Crystal	Space group	Case	Functional	Remark	Result
porous organosilica glass (SiCOH) with Me/Si = 2/3 (simulation cell: Si$_{27}$C$_{18}$O$_{45}$H$_{54}$)	-	one NO molecule, energetically preferred site in one glass model, centered 2.43 Å from the nearest atom of the unperturbed network, closest approach O–H at 2.72 Å	rev-vdW-DF2 on r2SCAN+rVV10 geometries	not checked against measurements; the glass is a bond-switching model; the search can miss sites where the gas takes an electron or reacts	gas insertion energy E$_{ins}$ (w.r.t. the free gas, negative for binding) -0.20 eV
B$_2$Hf	P6/mmm, hexagonal	Mo interstitial	PBEsol on r2SCAN geometries	not checked against measurements; may not be converged with the cell's size; it pushes an atom of B off its site	E$_{sol}$(Mo) vs. bulk Mo 13.17 eV
HfN	Fm-3m	Ga on N's site	PBEsol on r2SCAN geometries	not checked against measurements	heat of solution of gallium (references: bulk Ga, N$_2$) 6.91 eV
Pt interstitial in hydrogenated amorphous silicon carbonitride (a-SiCN:H, 39 at.% H)	-	q = +3, E$_F$ = E$_g$/2 above the VBM, average of the lowest-energy sites of all cells	DD-PBE0 on r2SCAN geometries	not checked against measurements; the glass is a bond-switching model; charge or spin leaves the guest in some cells; the glass settled further in some cells; this method may prefer other sites	solution energy relative to an isolated Pt atom 1.80 eV
CNb	Fm$\bar{3}$m, cubic	Cl interstitial, most stable configuration, Cl chemical potential from HCl (reactant) and H$_2$ (product)	r2SCAN+rVV10 on rescaled r2SCAN geometries	not checked against measurements; the defect's cell may have distorted, which slightly raises its energy; the small cell strains the interstitial, raising its energy	E$_{sol}$ (no ZPE) 7.49 eV; dissolution energy with r2SCAN zero-point correction 7.50 eV
NTa	P$\bar{6}$m2, hexagonal	P bound to the Ta vacancy, vacancy creation plus P insertion beside 2 N, PH$_3$ dissociating to supply P and give off H$_2$, removed Ta at the pure element's chemical potential	r2SCAN+rVV10 on rescaled r2SCAN geometries	not checked against measurements	E$_{sol}$ (no ZPE) 5.23 eV; dissolution energy with r2SCAN zero-point correction 5.03 eV
RhSi	Pnma, orthorhombic	Br bound to the Rh vacancy, 6 Si and 1 Rh around Br, counting Rh vacancy formation relative to pure Rh, Br supplied by HBr with loss of H$_2$	RPBE on rescaled r2SCAN geometries	not checked against measurements	E$_{sol}$ (no ZPE) 5.57 eV; dissolution energy with r2SCAN zero-point correction 5.58 eV
Ni2Si	Pnma	Mg on Si's site, rich limits set by the pure elements or spontaneous vacancies, ignoring other compounds	r²SCAN	not checked against measurements	Mg impurity formation energy in the Ni-rich limit, referenced to bulk Mg -0.43 eV; Mg impurity formation energy in the Si-rich limit, referenced to bulk Mg 1.15 eV
B$_2$Nb	P6/mmm, hexagonal	Mg interstitial	RPBE on r2SCAN geometries	not checked against measurements; it pushes an atom of B off its site	E$_{sol}$(Mg) vs. bulk Mg 9.44 eV
an extra Au atom in amorphous Ru70Ta30	-	relaxed from the largest voids, mean over sites	PBEsol on r2SCAN geometries	not checked against measurements; a learned potential made the glass	E$_{sol}$ vs. bulk Au 0.40 eV; solution energy at the saddle point of the lowest-barrier hop, relative to bulk Au 2.44 eV
NNb$_2$	P$\bar{3}$1m, trigonal	Ir replacing Nb	RPBE on r2SCAN geometries	not checked against measurements	Ir impurity formation energy, referenced to bulk Ir and bulk Nb 2.54 eV
Au	Fm-3m	Sc on Au's site	r²SCAN	not checked against measurements	E$_{sol}$(Sc) vs. bulk Sc -2.54 eV
Si$_2$Ta	P6$_2$22, hexagonal	Sn replacing Si	r²SCAN	not checked against measurements	Sn impurity formation energy, referenced to bulk Sn and bulk Si 1.72 eV
AuAl2	Fm-3m	V on Au's site, rich limits set by the pure elements or spontaneous vacancies, ignoring other compounds	PBEsol on r2SCAN geometries	not checked against measurements	V impurity formation energy in the Au-rich limit, referenced to bulk V 3.63 eV; V impurity formation energy in the Al-rich limit, referenced to bulk V 2.27 eV
an extra Na atom in amorphous Ni50Zr50	-	relaxed from the largest voids, mean over sites	PBEsol on r2SCAN geometries	not checked against measurements; a learned potential made the glass	E$_{sol}$ vs. bulk Na 2.22 eV
HfC	Fm-3m	interstitial Ta	PBEsol on r2SCAN geometries	not checked against measurements	E$_{sol}$(Ta) vs. bulk Ta 9.97 eV
WN	Pm-3m	Ca on W's site, rich limits set by the pure elements or spontaneous vacancies, ignoring other compounds	RPBE on r2SCAN geometries	not checked against measurements	Ca impurity formation energy in the W-rich limit, referenced to bulk Ca 2.57 eV; Ca impurity formation energy in the N-rich limit, referenced to bulk Ca 2.09 eV
Re interstitial in a-Cu$_{50}$Zr$_{50}$	-	seeded in the largest open-volume sites and relaxed, site-averaged	RPBE on r2SCAN geometries	not checked against measurements; a learned potential made the glass	E$_{sol}$ vs. bulk Re 0.24 eV; solution energy at the saddle point of the lowest-barrier hop, relative to bulk Re 1.00 eV
Si$_2$Zr	Cmcm, orthorhombic	La replacing Zr	optB86b-vdW on r2SCAN geometries	not checked against measurements	La impurity formation energy, referenced to bulk La and bulk Zr 1.69 eV
amorphous GeSe2	-	one CO2 molecule, at one cell's lowest site, centred 2.96 Å from the nearest atom of the undisturbed glass, closest contact O to Se 3.05 Å	rev-vdW-DF2 on r2SCAN+rVV10 geometries	not checked against measurements; a learned potential made the glass	gas insertion energy E$_{ins}$ (w.r.t. the free gas, negative for binding) -0.18 eV
MoN	Pnma, orthorhombic	Os replacing Mo	r²SCAN	not checked against measurements; the perfect host can distort, which makes this less sure	Os impurity formation energy, referenced to bulk Os and bulk Mo 2.57 eV
AlN$_2$Ti	I4$_1$/amd, tetragonal	Ga replacing Al, ordered alloy	r²SCAN	not checked against measurements	Ga impurity formation energy, referenced to bulk Ga and bulk Al 2.75 eV
MoP	P-6m2	interstitial Na	r²SCAN	not checked against measurements	E$_{sol}$(Na) vs. bulk Na 7.51 eV
Ti interstitial in a-Ga$_2$O$_3$	-	q = +4, E$_F$ = E$_g$/2 above the VBM, average of the lowest-energy sites of all cells	HSE06 on r2SCAN geometries	not checked against measurements; a learned potential made the glass	solution energy relative to an isolated Ti atom -11.85 eV